Calculated properties

We ran PBEsol+U on a Bi substitutional on Zn (6-fold site) in ordered inverse spinel Zn2TiO4 (1 out of 8) and found that its net spin moment of the cell is 1 μB and its largest spin moment on one atom is 0.739 μB.
When a C substitutional on O in scheelite LuVO4 (1 out of 16) is calculated with DFT-PBEsol, the net spin moment of the cell is 2 μB.